Calculations on an atomically thin sheet of Mo₂S₃Se (uniaxial ε = -1.5% along the shortest lattice translation) with PBE (remark: doubtful) yield an E_vac − E_CBM of 3.86 eV. Calculations on Al₄PAs₂Sb in Pmm2 with GFN1-xTB (tight binding) (remark: without LO-TO splitting) yield a highest-frequency Γ mode without LO–TO splitting of 415 cm⁻¹.